| Compound | System | Theory | Remark | Result |
|---|---|---|---|---|
| (2×1)-reconstructed Si(100) with OH/H-capped dimers (one of each per dimer), every OH on the same side of the row | etch step (*Si)2(*SiH)Si(OH) + HCl(g) → (*Si)2(*SiH)SiCl + H2O(g) (HCl replacing OH), 1.18 nm² surface cell | ωB97M-V//r2SCAN+rVV10 | r2SCAN+rVV10 missed its lab check on barriers | activation barrier (from the adsorbed state) 0.53 eV; transition-state energy (relative to the separated reactants) 0.10 eV; reverse barrier (from the adsorbed products) 0.80 eV |
| methylated a-SiO2 slab modeling SiOCH, bearing 2.8 Si-CH3 groups and 1.4 OH groups per nm² | reaction Hhfac → hfac* + H* (by O-H scission, opening one of the surface's Si-O bonds; Hhfac = hexafluoroacetylacetone (enol)), 1.45 nm² supercell | r2SCAN+rVV10 | this method missed its lab check on barriers; one patch of a glass that a learned potential made; the slab may have a lower form | activation barrier (from the adsorbed state) 1.70 eV; transition-state energy (relative to the separated reactants) 0.83 eV |
| 2×1 reconstruction of the Si0.5Ge0.5 (100) surface terminated with one hydrogen per dimerized atom | reaction Ge-H* + SiMe3(NMe2) → Ge-SiMe3* + HNMe2 (SiMe3(NMe2) = (dimethylamino)trimethylsilane), 1.22 nm² supercell | HSE06-D3(BJ)//r2SCAN+rVV10 | r2SCAN+rVV10 missed its lab check on barriers; one random arrangement of the alloy | activation barrier (from the adsorbed state) 0.84 eV; transition-state energy (relative to the separated reactants) 0.25 eV |
| β-Si3N4(0001) slab capped with 6.0 NH2/nm² and 6.0 NH/nm² | etch step (*N)2(*NH)SiF + H2O(g) → (*N)2SiF(OH)···*NH2 (H2O adding across the Si-N back bond (to *NH); biaxially strained by -4%), 1.38 nm² surface cell | HSE06-D3(BJ)//r2SCAN+rVV10 with a CCSD(T) cluster correction | r2SCAN+rVV10 missed its lab check on barriers | activation barrier (from the adsorbed state) 2.10 eV; transition-state energy (relative to the separated reactants) 1.69 eV; reverse barrier 0.90 eV |
| TiN(111) surface with 1 ML of F at the lattice positions of the next N layer | reaction F* + aniline → NHPh* + HF, 0.93 nm² supercell | RPBE//r2SCAN+rVV10 | r2SCAN+rVV10 missed its lab check on barriers | activation barrier (from the adsorbed state) 2.59 eV; transition-state energy (relative to the separated reactants) 2.93 eV |